With MACE-MPA-0 (machine-learned potential), we obtain for In3La2Mg3YZn6 (F222) a formation enthalpy of -0.34 eV per atom. Calculations on SrMg5Se6 (C2/m) with DFT-HSE06 yield a formation enthalpy of -1.50 eV per atom. Calculations on AuCu4Sc5 (P4/mmm) with optB88-vdW (remark: doubtful: it includes the strain energy of another functional's geometry) yield a formation enthalpy of -0.45 eV per atom. With DFT-PBEsol, we obtain for Ba2La2N10TiZr3 (I4mm) a formation enthalpy of -1.25 eV per atom. Calculations on Sn7SiC4Ge4 (Cm) with PET-MAD-S 1.6 (machine-learned potential) yield a formation enthalpy of 0.50 eV per atom. Calculations on LiSe2TlZn (P3m1) with rVV10 yield a formation enthalpy of -0.75 eV per atom. Calculations on S4Se2Sn2Ta (Cm) with DFT (LDA) (remark: doubtful: it includes the strain energy of another functional's geometry) yield a formation enthalpy of -0.57 eV per atom. Calculations on a two-dimensional crystal of Bi2Cu2O2SSe (P4mm) (1 ML) with MACE-MPA-0+D3(BJ) (machine-learned potential) yield a formation enthalpy of -0.56 eV per atom. Calculations on AlC6Nb12Si5 (P-62m) with MACE-MPA-0 (machine-learned potential) yield a formation enthalpy of -0.57 eV per atom. With DFT-r2SCAN, we obtain for Sc2AlN (P63/mmc) a formation enthalpy of -1.26 eV per atom. With PET-MAD-S 1.6 (machine-learned potential), we obtain for ZnCd5Se3TeS2 (Pm) a formation enthalpy of -0.75 eV per atom. Calculations on SiTaZr (I4/mmm) with GAM (remark: doubtful: it includes the strain energy of another functional's geometry) yield a formation enthalpy of -0.82 eV per atom. Calculations on Al3CoNi2Zr3 (P-62m) with DFT-HSE06 (remark: doubtful: it includes the strain energy of another functional's geometry) yield a formation enthalpy of -0.58 eV per atom. Calculations on a two-dimensional crystal of MoSe4V (Pm) (1 ML) with TM (remark: doubtful: it includes the strain energy of another functional's geometry) yield a formation enthalpy of -0.68 eV per atom. With TPSS, we obtain for Hg2MgS3 (Cmc21) a formation enthalpy of -0.56 eV per atom. With r2SCAN+rVV10, we obtain for Co2CuSc4 (R-3m) a formation enthalpy of -0.17 eV per atom. Calculations on SrTaF7 (P21/m) with DFT-HSE06 yield a formation enthalpy of -3.68 eV per atom. With MACE-MPA-0 (machine-learned potential), we obtain for GeSi3VW (Amm2) a formation enthalpy of -0.29 eV per atom. Calculations on ordered Ta0.5Nb0.5Pd3 (P-6m2) with DFT-HSE06 yield a formation enthalpy of -0.55 eV per atom. With rMS-RPBEl, we obtain for AlAs3In4P2 (Cm) (remark: doubtful: it includes the strain energy of another functional's geometry) a formation enthalpy of -0.28 eV per atom. Calculations on F12In4MoNa2W (I4/mmm) with DFT-r2SCAN (remark: doubtful: a missing or small moment may come from starting with too little spin, or none) yield a formation enthalpy of -2.20 eV per atom. With DFT (LDA), we obtain for Br2Cl2Cs2Mg (I4/mmm) a formation enthalpy of -2.12 eV per atom. Calculations on CaGe4O10Sr (P1) with DFT (LDA) yield a formation enthalpy of -2.48 eV per atom. With vdW-DF-C09, we obtain for LiSr4Nb3O12 (Im-3m) (remark: doubtful: it includes the strain energy of another functional's geometry) a formation enthalpy of -3.19 eV per atom.